DFT results

bare W(110) surface, surface W atom (bonded to 10 W, and to I of the adsorbate; level with the adsorbate-free surface's top heavy atom; one of 3 alike) beside reacted EtI (split into C2H5 (on W) and I (on W)), coverage 0.88 × 10¹⁴ cm⁻² by RPBE ΔSCF on r2SCAN+rVV10 geometries (remark: its lab check passed, but had no case like this; other products may be lower) -> core-level W 4f7/2 binding energy (from the Fermi level, calibrated to one measured line) 31.18 eV, core-level W 4f7/2 binding-energy shift (relative to the substrate's own line) -0.21 eV